When the (110) surface of Y<sub>5</sub>ScAl<sub>4</sub> (space group P4/mmm, #123) (5.0 Å thick film) is calculated with PBEsol, the work function is 3.08 eV.

We ran r2SCAN on YSc5InN7 (space group Cm) and found that its lattice constant a is 10.24 Å, its lattice constant b is 4.589 Å and its lattice constant c is 7.255 Å.

When InB<sub>4</sub>P<sub>5</sub> (space group Imm2, #44) is calculated with HSE06, the density of states within about 0.4 eV of the Fermi level is 0.020 states/eV per atom.

We ran PBEsol on Ag2CuAl4 (space group Cm) (remark: doubtful: the k-mesh, or the interpolation on it, may be too coarse) and found that its lattice constant a is 5.015 Å and its lattice constant b is 2.904 Å.

We ran r2SCAN+D3(BJ) on the Sb<sub>Te</sub> defect in Mg<sub>3</sub>Se<sub>2</sub>Te (space group Cc, #9) (1-in-8 replacement) (remark: doubtful: it includes the strain energy of another functional's geometry) and found that its substitution energy is 2.57 eV.

When Co<sub>3</sub>RhPt<sub>2</sub>Al<sub>8</sub> (space group Cm, #8) is calculated with r2SCAN+rVV10, the density of states within about 0.4 eV of the Fermi level is 0.366 states/eV per atom and the energy of mixing from Co2PtAl4 and Rh2PtAl4 in the R-3m structure is 4.352 meV/atom.

When the (001) surface of MgSi2O5 (space group Cmcm) (9.6 Å film) is calculated with PBEsol, the surface energy is 1.02 J/m².

When cubic K<sub>2</sub>SiF<sub>6</sub> (space group Fm-3m, #225) is calculated with r2SCAN (remark: doubtful), the hole mass (harmonic mean over directions) is 5.340 m_e.

We ran HSE06 on the O<sub>i</sub><sup>0</sup> defect in Na<sub>2</sub>YAgI<sub>6</sub> (space group R3, #146) (vs. pure elements, 30 atoms/cell) (remark: doubtful: it includes the strain energy of another functional's geometry) and found that its defect formation energy is -0.35 eV.

We ran r2SCAN on the V<sub>Ag</sub><sup>0</sup> defect in MgAgF<sub>4</sub> (space group P2<sub>1</sub>/c, #14) (24-atom simulation cell) and found that its mean outward shift of the defect site's first shell of neighbours is 0.161 Å and its largest shift of a host atom is 0.355 Å.

We ran r2SCAN+SOC on the (110) surface of NbIr<sub>8</sub> (space group I4/mmm, #139) (11.6 Å thick film) and found that its density of states within about 0.2 eV of the Fermi level is 1.032 states/eV per atom.

We ran rMGGAC on a sheet of InGaSSe (space group P3m1) (1 layer) (remark: doubtful) and found that its ionization potential is 6.32 eV.

When the (111) surface of Na2PdH6 (space group Fm-3m) (8.3 Å film) is calculated with PBEsol, the calculated smallest direct gap is 3.296 eV.

When Nb<sub>2</sub>WSi<sub>2</sub> (space group P4/mbm, #127) is calculated with PBEsol, the volume is 15.1 Å³ per atom.

We ran HSE06 on In<sub>2</sub>SbAsS<sub>6</sub>Se<sub>2</sub> (space group P1, #1) and found that its volume is 29.3 Å³ per atom.

When the Li<sub>Hg</sub> defect in Cd<sub>5</sub>HgS<sub>3</sub>Se<sub>3</sub> (space group P3m1, #156) (1-in-4 replacement) is calculated with PBEsol (remark: doubtful: the moment doesn't fit the electron count, so bands are partly filled on this k-mesh), the net spin moment of the cell is 0.553 μB and the largest spin moment on one atom is 0.088 μB.